Simulation summary

MgLa₂Y in I-4m2 was studied in HISS, where its Fermi-surface average of vF equals 2.737 10⁵ m/s.

Within LDA, Ba2IrCu in R3m (at 2 GPa) (remark: doubtful) is found to have a Fermi-surface average of vF of 2.611 10⁵ m/s.